DFT results

## cubic BAs in F-43m, interstitial Cl, charge +1
GGA-PBEsol results
remark: from a small supercell, whose images affect the defect strongly; rough, as an atom is too loosely held to be harmonic
minimum principal value of the onsite force-constant tensor Φ_ii of the chlorine atom: 2.4 eV/Å²
on-site force constant of Cl along the intermediate principal axis: 13.5 eV/Å²
Cl self-force constant along the stiffest principal axis: 37.2 eV/Å²